{"compound": "Al2In2BP5", "space_group": "Cm", "method": "PBE", "remark": "doubtful: the cell and its end members may not have kept one structure", "mixing energy relative to In4BP5 and Al4BP5 in the Cm structure [meV per atom]": 8.098}